Simulation summary

Task: estimate the PBE0@PBE result for a 2D sheet of SnGeHf2O6 (+1% biaxial strain in its plane) (remark: doubtful).
Answer: ionization energy 6.9 eV